DFT results

- InNi2Lu2, (100) film, about 7 Å thick, with Y for the outermost Lu: HSE06 density of states within about 0.2 eV of the Fermi level 0.499 states/eV per atom
- Mg2LaZn2 (I4/mmm), (100) surface, 4.3 Å film: r2SCAN density of states within about 0.2 eV of the Fermi level 0.986 states/eV per atom
- Ag2Au4Ca (I4/mmm), (1 0 1) surface, 4.3 Å film: r2SCAN+SOC density of states within about 0.2 eV of the Fermi level 0.359 states/eV per atom
- SnIn6Au2 (P-3m1), (10-10) surface, 12.1 Å film: r2SCAN (remark: doubtful) density of states within about 0.2 eV of the Fermi level 0.350 states/eV per atom
- CrV8 (I4/mmm): PBEsol density of states within about 0.2 eV of the Fermi level 1.559 states/eV per atom, shear modulus (Hill average) 38.43 GPa, Young's modulus (Hill average) 108.5 GPa, elastic constant C11 318.8 GPa, elastic constant C12 148.9 GPa, elastic constant C13 146.7 GPa
- CoRh (P-3m1), (10-10) surface, 9.0 Å film: SOGGA density of states within about 0.2 eV of the Fermi level 1.447 states/eV per atom, spin polarisation near the Fermi level -25.03 %, largest spin moment on one atom 1.854 μB
- Ir4Pt5 (I4/mmm), (100) surface, 12.4 Å film: HSE06 density of states within about 0.2 eV of the Fermi level 0.934 states/eV per atom
- NiAl12 (Im-3), (001) surface, 7.5 Å film: PBEsol (remark: doubtful) density of states within about 0.2 eV of the Fermi level 0.409 states/eV per atom
- Y3MgN (R-3c), (10-10) surface, 7.9 Å film: r2SCAN+D3(BJ) density of states within about 0.2 eV of the Fermi level 0.823 states/eV per atom
- RuTa (Cmmm), (0 1 0) surface, 10.1 Å film: HSEsol density of states within about 0.2 eV of the Fermi level 0.495 states/eV per atom
- Ga4YSr (I-4m2), (1 0 0) surface, 6.3 Å film: PBEsol density of states within about 0.2 eV of the Fermi level 0.790 states/eV per atom
- Ti6In2N (Fm-3m), (111) surface, 14.3 Å film: PBEsol density of states within about 0.2 eV of the Fermi level 1.413 states/eV per atom
- AlCu2 (P-3m1), (10-10) surface, 10.7 Å film: HISS density of states within about 0.2 eV of the Fermi level 0.260 states/eV per atom
- CuMg5 (P-62m), (10-10) surface, 9.2 Å film: PBEsol density of states within about 0.2 eV of the Fermi level 0.459 states/eV per atom
- W4Ta (I4/m): HSE06 density of states within about 0.2 eV of the Fermi level 0.295 states/eV per atom
- Ni5AsTe2 (I4/mmm), sheet, 2 layers: r2SCAN+rVV10 density of states within about 0.2 eV of the Fermi level 0.683 states/eV per atom
- Zr8CN2 (C2/m), (0 1 0) surface, 11.5 Å film: HSE06 density of states within about 0.2 eV of the Fermi level 0.543 states/eV per atom
- InCuSc (P-62m), (10-10) surface, 19.0 Å film: HSE06 (remark: doubtful) density of states within about 0.2 eV of the Fermi level 0.341 states/eV per atom
- AlGaPt2Sr (I-4m2), (1 0 0) surface, 10.5 Å film: TM density of states within about 0.2 eV of the Fermi level 0.482 states/eV per atom
- La3Ir2PtSn3 (P-62m), (10-10) surface, 13.0 Å film: r2SCAN density of states within about 0.2 eV of the Fermi level 0.525 states/eV per atom
- CoMn3 (Fm-3m), (1 1 0) surface, 6.0 Å film: PBEsol (remark: doubtful) density of states within about 0.2 eV of the Fermi level 0.934 states/eV per atom, spin polarisation near the Fermi level 5.96 %, largest spin moment on one atom 3.026 μB
- HgLi2HF6 (C2/m): HSE03+SOC density of states within about 0.2 eV of the Fermi level 0.290 states/eV per atom
- Nb4AlSiC2 (P-6m2): HSE06 density of states within about 0.2 eV of the Fermi level 0.258 states/eV per atom
- NiAs-type SnIr, (1 0 0) surface, 10.0 Å film: r2SCAN density of states within about 0.2 eV of the Fermi level 0.545 states/eV per atom
- LaAu2GaSi (P4/nmm), (100) surface, 6.5 Å film: r2SCAN (remark: doubtful) density of states within about 0.2 eV of the Fermi level 0.385 states/eV per atom
- WTa4, (100) film, about 7 Å thick ({210} on the underlying cubic axes), with Nb for the outermost Ta: HSE06 density of states within about 0.2 eV of the Fermi level 0.701 states/eV per atom
- Au3BaSi (I4mm), (1 0 0) surface, 4.7 Å film: r2SCAN+SOC density of states within about 0.2 eV of the Fermi level 0.571 states/eV per atom
- Mo2N (dimolybdenum nitride) (Pmmn): r2SCAN density of states within about 0.2 eV of the Fermi level 0.343 states/eV per atom
- CuNiZrSi2 (I-4m2): r2SCAN+rVV10 density of states within about 0.2 eV of the Fermi level 0.259 states/eV per atom
- CuNiZr2 (P21/m): PBEsol density of states within about 0.2 eV of the Fermi level 0.843 states/eV per atom
- Pt (platinum), (111) film, about 9 Å thick, with Pd for the outermost Pt: r2SCAN density of states within about 0.2 eV of the Fermi level 1.891 states/eV per atom
- GaInAs2 (R-3m), (11-20) surface, 9.6 Å film: LDA density of states within about 0.2 eV of the Fermi level 0.242 states/eV per atom